{"compound": "SnScSbTe4", "system": "isolated sheet", "method": "DFT-PBE", "electron band mass [m_e]": 0.19}
{"compound": "Ba2ZrTiO6", "space_group": "P4/mmm, no. 123", "system": "at p = 16 GPa", "method": "PBE+U", "electron band mass [m_e]": 0.57}
{"compound": "SiZr2TiO8", "space_group": "C2/m, no. 12", "method": "DFT-PBE", "electron band mass [m_e]": 1.01}
{"compound": "WMoO6", "space_group": "P4212", "method": "DFT-PBE", "remark": "doubtful: the gap is so narrow that the bands may be inverted", "electron band mass [m_e]": 0.15}
{"compound": "beta-TaNO", "space_group": "P21/c", "method": "DFT-PBE", "electron band mass [m_e]": 0.84}
{"compound": "BaCa2Sn3O9", "space_group": "P4/mmm, no. 123", "method": "vdW-DF-cx", "electron band mass [m_e]": 0.19}
{"compound": "sodium metasilicate", "space_group": "Cmc2_1, no. 36", "system": "+1.2% (010) biaxial strain", "method": "revPBE", "electron band mass [m_e]": 0.48}
{"compound": "B3PAsSb", "space_group": "P3m1, no. 156", "method": "PBE+D3", "electron band mass [m_e]": 0.32}
{"compound": "monoclinic tungsten trioxide", "space_group": "P2_1/c, no. 14", "method": "DFT-PBE", "remark": "doubtful: the cell's symmetry or starting geometry may have kept it from a lower structure", "electron band mass [m_e]": 0.35, "expt.": "electron mass 0.9 m_e (298 K, approximate value)"}
{"compound": "Tl6NbAsSe8", "space_group": "P-43m", "method": "GLLB-SC", "electron band mass [m_e]": 0.45}
{"compound": "Cd3Pb3S5Se", "space_group": "P3m1, no. 156", "method": "DFT-PBE", "electron band mass [m_e]": 0.79}
{"compound": "ScCu2GaO4", "space_group": "P-3m1, no. 164", "method": "DFT-PBEsol", "electron band mass [m_e]": 0.47}
{"compound": "MgSnTa2O8", "space_group": "Amm2, no. 38", "system": "+1% (010) biaxial strain", "method": "DFT-PBE", "electron band mass [m_e]": 1.08}
{"compound": "CsKCl2", "space_group": "Cmcm, no. 63", "system": "constrained to the CsAgCl2 lattice", "method": "revPBE+D3(BJ)", "electron band mass [m_e]": 0.47}
{"compound": "Tl2CsScF6", "space_group": "I4/m, no. 87", "system": "at p = 4 GPa", "method": "DFT-r2SCAN", "electron band mass [m_e]": 0.50}
{"compound": "anatase hafnium oxide", "system": "at p = 9 GPa", "method": "WC", "electron band mass [m_e]": 0.53}
{"compound": "K3Cl2I", "space_group": "P-6m2, no. 187", "method": "DFT (LDA)", "electron band mass [m_e]": 0.40}
{"compound": "potassium bismuthide", "space_group": "Fm-3m, no. 225", "system": "at p = 2 GPa", "method": "DFT-PBE", "electron band mass [m_e]": 0.08}
{"compound": "HfSiC2", "space_group": "P3m1, no. 156", "system": "[0001] axis strained uniaxially by +1%", "method": "DFT-PBE", "electron band mass [m_e]": 0.35}
{"compound": "SnGeO4", "space_group": "P21/c", "method": "DFT (LDA)", "electron band mass [m_e]": 0.15}
{"compound": "In3AlP3As", "space_group": "P3m1, no. 156", "system": "[0001] axis strained uniaxially by +1.5%", "method": "DFT (LDA)", "remark": "doubtful: the gap is so narrow that the bands may be inverted", "electron band mass [m_e]": 0.04}
{"compound": "indium phosphate", "space_group": "Cmmm, no. 65", "method": "mBJ", "electron band mass [m_e]": 0.33}
{"compound": "LaTaO4", "space_group": "P-4m2", "system": "on the lattice of YTaO4", "method": "DFT-PBEsol", "electron band mass [m_e]": 0.73}
{"compound": "cesium bromide", "space_group": "Pm-3m, no. 221", "system": "constrained to the TlBr lattice", "method": "DFT-PBEsol", "electron band mass [m_e]": 0.44}
{"compound": "LiAgCl2", "space_group": "R-3m, no. 166", "method": "DFT-PBE", "electron band mass [m_e]": 0.39}
{"compound": "ScYAl2O6", "space_group": "P-3m1", "system": "at 5 GPa", "method": "DFT-PBEsol", "electron band mass [m_e]": 0.42}
{"compound": "WMo3O12", "space_group": "Pm, no. 6", "method": "rVV10", "electron band mass [m_e]": 0.96}
{"compound": "TlPbI2Br", "space_group": "P2_1/m, no. 11", "method": "DFT-PBEsol", "electron band mass [m_e]": 0.30}
{"compound": "Al4P3As", "space_group": "R3m, no. 160", "system": "[11-20] axis strained uniaxially by +1%", "method": "WC", "electron band mass [m_e]": 0.33}
{"compound": "Sn2SeTe", "system": "isolated sheet, +2% in-plane biaxial strain", "method": "DFT-r2SCAN", "remark": "doubtful", "electron band mass [m_e]": 0.11}
{"compound": "MgZn3O4", "space_group": "Pm, no. 6", "method": "GLLB-SC", "electron band mass [m_e]": 0.30}
{"compound": "CaPbSn2O6", "space_group": "Pmm2, no. 25", "system": "constrained to the CaPbZr2O6 lattice", "method": "DFT-PBEsol", "electron band mass [m_e]": 0.25}